Calculated properties

TlBiAg<sub>2</sub>Se<sub>4</sub> [C2/m] / PET-OMat-S (machine-learned potential) / ΔH<sub>f</sub> -0.20 eV atom⁻¹
NiPdPtFe [Pmm2] / MACE-MPA-0 (machine-learned potential) / ΔH<sub>f</sub> -0.15 eV atom⁻¹
Mo2Ga2C [P63/mmc] / PET-OMAD-S (machine-learned potential) / ΔH<sub>f</sub> -0.19 eV atom⁻¹
Mn<sub>2</sub>Ti<sub>7</sub> [C2/m] / GGA-PBEsol / ΔH<sub>f</sub> -0.15 eV atom⁻¹
ZrTaV2O6 [R3] / BEEF-vdW (remark: doubtful: it includes the strain energy of another functional's geometry) / ΔH<sub>f</sub> -2.49 eV atom⁻¹
In<sub>2</sub>SiO<sub>5</sub> [Pnma] / GGA-PBEsol / ΔH<sub>f</sub> -2.08 eV atom⁻¹
Cu2Cr3TaS8 [R-3m] / HSE (remark: not the ground state) / ΔH<sub>f</sub> -0.96 eV atom⁻¹
Al<sub>2</sub>MnGe [P6<sub>3</sub>/mmc] / GGA-PBEsol / ΔH<sub>f</sub> -0.19 eV atom⁻¹
Zr2CoPtCu2Al2 [P-4m2] / r²SCAN / ΔH<sub>f</sub> -0.58 eV atom⁻¹
AlMoNb<sub>2</sub> [Pm-3m] / LDA (remark: doubtful: it includes the strain energy of another functional's geometry) / ΔH<sub>f</sub> -0.10 eV atom⁻¹
Ga<sub>7</sub>Ge<sub>5</sub> [Cm] / r²SCAN+rVV10 (remark: doubtful: it includes the strain energy of another functional's geometry) / ΔH<sub>f</sub> 0.19 eV atom⁻¹
Ni<sub>5</sub>Fe [Cmmm] / SevenNet-l3i5 (machine-learned potential) / ΔH<sub>f</sub> -0.06 eV atom⁻¹
Ca<sub>4</sub>SrO<sub>5</sub> [C2/m] / GGA-PBEsol / ΔH<sub>f</sub> -3.00 eV atom⁻¹
Ir<sub>2</sub>CrHf [P2/m] / r²SCAN (remark: doubtful: it includes the strain energy of another functional's geometry) / ΔH<sub>f</sub> -0.46 eV atom⁻¹
CH<sub>2</sub>As<sub>4</sub> [P1] / GAM (remark: doubtful: it includes the strain energy of another functional's geometry) / ΔH<sub>f</sub> 0.30 eV atom⁻¹
CeAu2Si2 [I4/mmm] / GGA-PBEsol / ΔH<sub>f</sub> -0.63 eV atom⁻¹
InFe<sub>2</sub> [P-3m1] / HSE / ΔH<sub>f</sub> 0.11 eV atom⁻¹
NiAgB2Br8 [P-3m1] / r²SCAN / ΔH<sub>f</sub> -0.42 eV atom⁻¹
Sb<sub>3</sub>Te<sub>2</sub>S<sub>2</sub> [C2/m] / r²SCAN (remark: doubtful: it includes the strain energy of another functional's geometry) / ΔH<sub>f</sub> -0.04 eV atom⁻¹
Al<sub>3</sub>RuNi [Cmcm] / r²SCAN / ΔH<sub>f</sub> -0.59 eV atom⁻¹
In<sub>5</sub>Fe [I4/mcm] / HSE / ΔH<sub>f</sub> 0.08 eV atom⁻¹
Al<sub>5</sub>Ag<sub>3</sub>IrRu [Cm] / r²SCAN+SOC (remark: doubtful: it includes the strain energy of another functional's geometry) / ΔH<sub>f</sub> -0.31 eV atom⁻¹
PtCs<sub>2</sub>F<sub>5</sub> [P4/mmm] / PET-MAD-S 1.6 (machine-learned potential) / ΔH<sub>f</sub> -2.35 eV atom⁻¹
Ta<sub>2</sub>Li<sub>2</sub>Se<sub>3</sub>S [P3m1] / MS-B86bl / ΔH<sub>f</sub> -1.02 eV atom⁻¹